According to PET-MAD-S 1.6 (machine-learned potential), Ca2AlGaN2 [Ima2] has a shear modulus (Hill average) of 51.80 GPa, a Young's modulus (Hill average) of 128.1 GPa, a highest zone-centre vibration of the computed cell of 806.1 cm⁻¹, an energy relative to the P4mm order of 9.547 meV/atom, a Poisson's ratio (Hill average) of 0.237 and a longitudinal speed of sound in a polycrystal of 6.497 km/s. At the r²SCAN level, PdMn<sub>2</sub>Hf<sub>3</sub> [P4/mmm, #123] (ε<sub>biax</sub> = +2% in the (110) plane) shows a density of states within about 0.2 eV of the Fermi level of 0.412 states/eV per atom and a mean in-plane stress, positive in tension of 5.259 GPa. At the PBEsol+D3(BJ) level, Na<sub>9</sub>NTe<sub>3</sub> [Pm-3m, #221] shows a computed band gap of 0.90 eV. According to PET-OMat-S (machine-learned potential), Co<sub>5</sub>Ge<sub>3</sub> [Cmmm, #65] has a shear modulus (Hill average) of 82.64 GPa, a Young's modulus (Hill average) of 215.1 GPa, a Poisson's ratio (Hill average) of 0.301, a longitudinal speed of sound in a polycrystal of 5.655 km/s, a transverse speed of sound in a polycrystal of 3.015 km/s and an elastic Debye temperature of 441.7 K. According to PBEsol, B2 PuSe has an elastic constant C12 of 56.58 GPa, an elastic constant C44 of 46.74 GPa, a largest spin moment on one atom of 5.597 μB, a Poisson's ratio (Hill average) of 0.274, a longitudinal speed of sound in a polycrystal of 3.444 km/s and a transverse speed of sound in a polycrystal of 1.921 km/s. Measurements on WC (α, hexagonal, P-6m2) find a density of 15.7 g/cm³ (293 K). According to r²SCAN, WC [P63/mmc] has a density of 15.44 g/cm³, a mean distance to the nearest neighbour of 2.210 Å, a lattice constant a of 2.912 Å, a lattice constant c of 5.738 Å and a shortest distance from W to another atom of 2.210 Å. At the MACE-MPA-0 (machine-learned potential) level, Nb3Mn2Pd [P4/mmm] shows a volume of 15.3 Å³ per atom. According to rVV10, Pt<sub>5</sub>Se<sub>6</sub>Te<sub>4</sub> [P-3m1, #164] (under uniaxial strain of +1.5% in the [1-100] direction) has a density of states within about 0.4 eV of the Fermi level of 0.394 states/eV per atom, an energy relative to the unstrained cell of 1.670 meV/atom and a uniaxial stress, positive in tension of 1.555 GPa. According to HSE06+D3, C8H26Al2N4 [P-1] has a computed smallest direct gap of 5.122 eV. At the r²SCAN level, CaSi<sub>2</sub> [I4<sub>1</sub>/amd, #141] shows a density of states within about 0.2 eV of the Fermi level of 0.248 states/eV per atom. According to PET-OMat-S (machine-learned potential), Ni<sub>3</sub>Pt<sub>4</sub>W<sub>2</sub> [C2/m, #12] has a shear modulus (Hill average) of 99.45 GPa, a Young's modulus (Hill average) of 263.9 GPa, a Poisson's ratio (Hill average) of 0.327, a longitudinal speed of sound in a polycrystal of 4.705 km/s, a transverse speed of sound in a polycrystal of 2.387 km/s and an elastic Debye temperature of 330.5 K. At the PET-OMat-S (machine-learned potential) level, BaCu2P2 [I4/mmm] shows a volume of 19.4 Å³ per atom. At the r²SCAN level, SnSi4O9 [C2] shows a bulk modulus of 130 GPa. According to PBEsol, InCd<sub>2</sub>SbO<sub>6</sub> [R3, #146] has an elastic Debye temperature of 421.2 K. According to r²SCAN, CuAl<sub>3</sub>W<sub>10</sub>Ti<sub>2</sub> [Fmm2, #42] ((001) biaxial strain, ε<sub>∥</sub> = +4.5%, ε<sub>⊥</sub> = 0) has a density of states within about 0.4 eV of the Fermi level of 0.777 states/eV per atom, an energy relative to the unstrained cell of 101.2 meV/atom and a mean in-plane stress, positive in tension of 21.10 GPa. At the HSE06 level, HfLu<sub>2</sub>SrO<sub>6</sub> [R-3, #148] (ε<sub>biax</sub> = +2% in the (0001) plane) shows a computed band gap of 5.30 eV.